First-principles data

Calculations on δ-AuSn (P63/mmc) (+1% biaxial strain in the (10-10) plane) with r²SCAN yield an average DOS within approximately ±0.2 eV of the Fermi level of 0.311 states/eV per atom, a ⟨vF⟩ of 11.82 10⁵ m/s and an average of the two in-plane principal stresses (tension taken as positive) of 0.650 GPa. With GGA-PBEsol, we obtain for a nanosheet of Li₃ScGa₂S₆ (cell parameters taken from Li₃AlGa₂S₆) a ⟨dNN⟩ of 2.315 Å, a distance between the outermost atomic planes of 2.684 Å and an average distance from the Sc site to its 4 nearest neighbors of 2.427 Å. Calculations on BaCaFe4O7 (Cc) with PBE+U yield a highest spin moment of any atom of 4.160 μ_B. With PET-OMat-S (machine-learned potential), we obtain for GdPtHgZn (F4̄3m, no. 216) (remark: without LO-TO splitting) a highest phonon wavenumber at q = 0 (without LO–TO splitting) of 123 cm⁻¹. With GGA-PBE, we obtain for RbNaTiF₆ (F4̄3m, no. 216) (remark: doubtful) a hole eff. mass (directional harmonic avg.) of 5.521 m0. Calculations on TaSTe (R3m) with revPBE yield an average DOS within approximately ±0.2 eV of the Fermi level of 0.955 states/eV per atom and a ⟨vF⟩ of 2.202 10⁵ m/s. With HSE, we obtain for half-Heusler HfNiSi a theoretical minimum vertical band gap of 1.604 eV. Calculations on HfCu (Pm3̄m, no. 221) with PET-OMAD-S (machine-learned potential) yield an incompressibility of 126 GPa. With GGA-PBEsol, we obtain for FePd (P6₃/mmc, no. 194) an enthalpy of formation of 0.04 eV/atom. Calculations on Ca₂AlTaO₆ (P4/mmm, no. 123) with r2SCAN+D3(BJ) yield a volume of 11.4 Å³/atom. Calculations on TiVSi₄ (Amm2, no. 38) (+2.4% (001) biaxial strain) with LDA (VWN) yield a theoretical band gap Eg of 0.00 eV. With GGA-PBE, we obtain for rock-salt SnP (Fm3̄m, no. 225) a density ρ of 5.703 g cm⁻³, a ⟨dNN⟩ of 2.793 Å, a length of lattice vector a of 5.586 Å and an average distance from the P site to its 6 nearest neighbors of 2.793 Å. Measurements on SnP (Fm-3m) find a density of 5.86 g/cm³ (NaCl type, high-pressure phase quenched to ambient, powder X-ray diffraction) and a = 5.536 Å (NaCl type, high-pressure phase quenched to ambient, powder X-ray diffraction).